trigonal PbMg₂ (space group P3̄m1, trigonal), neutral Mgᵢ defect, 27-atom host supercell, Mg-rich regime
functional: PBEsol
remark: doubtful
energy of formation: 1.22 eV

trigonal GaIn₃Sb₄ (space group P3m1, trigonal), Te_{Sb} defect (site 3 of 4), with 25% tellurium
functional: PBEsol
a: 4.656 Å
length of lattice vector c: 14.47 Å
average distance from the dopant site to its 4 nearest neighbors: 2.777 Å
volumetric strain based on volume per atom: 2.543 %

cubic B₄P₃N (space group P4̄3m, cubic)
functional: PBEsol
remark: doubtful: it includes the strain energy of another functional's geometry
mixing enthalpy with respect to F4̄3m BN and F4̄3m BP: 341.6 meV/atom

hexagonal La₂O₃ (space group P3̄m1, trigonal), (0001) face, 12.1 Å thick film
functional: PBEsol
IP: 5.55 eV

β-Si3N4 (space group P63/m), C substituting for N (site 2 of 2), 1 in 16
functional: PBE+D3
remark: doubtful: it includes the strain energy of another functional's geometry
substitution energy: 3.52 eV

monoclinic Ge₂SSe (space group P2₁/m, monoclinic), 2D sheet, layer count 1
functional: rVV10
CBM depth below vacuum: 3.40 eV

monoclinic SnSi₅C₆ (space group Pm, monoclinic), Ga_{Si} defect (site 1 of 5), sublattice concentration 1/10
functional: r2SCAN
theoretical largest energy gap near the Fermi level: 1.448 eV
theoretical HOMO-LUMO gap: 0.000 eV

tetragonal Zr₃HfO₈ (space group P4̄m2, tetragonal), Y_{Zr} defect (site 1 of 2), with 8.33% yttrium
functional: PBE
total spin moment ms of the cell: 0.953 μB
maximum spin magnetic moment on a single atom: 0.044 μB

tetragonal GeSi₅N₈ (space group I4̄, tetragonal), neutral Vac_{Si} defect (site 2 of 2), cell size N_atoms = 28
functional: PBE
remark: doubtful
maximum spin magnetic moment on a single atom: 0.480 μB

monoclinic Zr₂Hf₄C₅N (space group Cm, monoclinic)
functional: r2SCAN
ΔEf: -1.33 eV atom⁻¹

hexagonal Zn₆PrLaSi₄ (space group P6/mmm, hexagonal)
functional: PBEsol
mass per unit volume: 6.287 g cm⁻³
average nearest-neighbor distance ⟨dNN⟩: 2.648 Å
a: 5.460 Å
length of lattice vector c: 8.026 Å
mean interatomic distance between lanthanum and its 18 nearest neighbouring atoms: 3.314 Å
mean interatomic distance between praseodymium and its 18 nearest neighbouring atoms: 3.305 Å

marcasite FeS2 (space group Pnnm), (010) surface, 5.4 Å film
functional: PET-OMAD-S (machine-learned potential)
surface energy: 1.41 J/m²

monoclinic Pb₅SnS₄Se₂ (space group P2/m, monoclinic), neutral S_{Pb} defect (site 3 of 3), 24-atom cell, chemical potentials of the pure elements
functional: PBEsol
energy of formation: 2.81 eV

GeSiO4 (space group I41md), (110) surface, 6.5 Å film
functional: PBE
IP: 8.48 eV

ScBi2FeO6 (space group R3), Zn substituting for Bi (site 1 of 2), 1 in 6
functional: PBE
remark: doubtful: the moment doesn't fit the electron count, so bands are partly filled on this k-mesh
total spin moment ms of the cell: 12.34 μB
maximum spin magnetic moment on a single atom: 3.946 μB

rhombohedral Sc₄O₃S₃ (space group R32, rhombohedral)
functional: PBE
conduction-band effective mass: 1.96 m_0

beta-Ga2O3 (space group C2/m), (100) surface, 11.9 Å film
functional: PBEsol+D3(BJ)
IP: 7.06 eV

triclinic SiGe₃N₄O₂ (space group P1, triclinic)
functional: LDA
conduction-band effective mass: 0.37 m_0

W, (111) face, 3.6 Å thick film
functional: PBEsol
density of states within about 0.2 eV of the Fermi energy: 1.757 states/eV per atom

rhombohedral AlInP₂ (space group R3m, rhombohedral), (112̄0) face, 6.0 Å thick film
functional: PET-OMAD-S (machine-learned potential)
surface energy: 0.84 J/m²

hexagonal CdTe, (112̄0) face, 6.9 Å thick film
functional: LDA
CBM depth below vacuum: 4.01 eV
lab value: CdTe (zinc blende, F-43m): electron affinity = 4.28 eV (300 K)

rhombohedral SnZnLi₃ (space group R3m, rhombohedral), (112̄0) face, 4.6 Å thick film
functional: PBE
average nearest-neighbor distance ⟨dNN⟩: 2.713 Å
distance between the top and bottom atomic planes of the slab: 2.706 Å
shortest interatomic contact: 2.685 Å

Hf5CN4 (space group Immm)
functional: MS2
density of states within about 0.4 eV of the Fermi energy: 0.269 states/eV per atom

tetragonal Sn₂TiZrBa₄O₁₂ (space group I4/mmm, tetragonal)
functional: r2SCAN
ΔEf: -3.03 eV atom⁻¹

rutile VO2 (space group P42/mnm), (001) surface, 4.3 Å film
functional: PBE
work function Φ: 4.93 eV
lab value: VO2 (P21/c): work function = 4.81 eV

orthorhombic VSrKO₄ (space group Pnma, orthorhombic)
functional: AM05
remark: doubtful: it includes the strain energy of another functional's geometry
ΔEf: -2.73 eV atom⁻¹

W2C (space group P-31m)
functional: RPBE
density of states within about 0.4 eV of the Fermi energy: 0.562 states/eV per atom

cubic MnHfFe₄O₈ (space group F4̄3m, cubic)
functional: r2SCAN
remark: not the ground state
density of states within about 0.4 eV of the Fermi energy: 0.565 states/eV per atom
spin polarization ratio near the Fermi energy: -68.37 %
maximum spin magnetic moment on a single atom: 4.455 μB

1T-HfS₂ (space group P3̄m1, trigonal), N_{S} defect, doped with 5.56% nitrogen and biaxially strained by +3% in the (0001) plane
functional: PBE+D3(BJ)
a: 3.706 Å
length of lattice vector c: 5.578 Å
average distance from the dopant site to its 3 nearest neighbors: 2.055 Å
volumetric strain based on volume per atom: -1.902 %

Ru3TiAl2 (space group P-3m1)
functional: PBEsol
theoretical Eg: 0.00 eV

trigonal GeC₅ (space group P3m1, trigonal), (112̄0) face, 5.5 Å thick film
functional: r2SCAN
average nearest-neighbor distance ⟨dNN⟩: 1.486 Å
distance between the top and bottom atomic planes of the slab: 6.064 Å
shortest interatomic contact: 1.374 Å

monoclinic BiSbSeTe₂ (space group P2/m, monoclinic)
functional: PET-OMAD-S+D3(BJ) (machine-learned potential)
average volume per atom: 28.9 A^3/atom